With r2SCAN+rVV10, we obtain for triclinic C13H9CdN5S5 in P-1, no. 2 an effective density of states at the valence band edge at 300 K of 1.2e+21 per cm³ and an energy offset between the first and second valence bands of 0.00 eV.

Calculations on monoclinic Nd2(XeF2)5(AsF6)6 in C2/m, no. 12 with r2SCAN+rVV10 yield an elastic constant C46 of -0.3 GPa.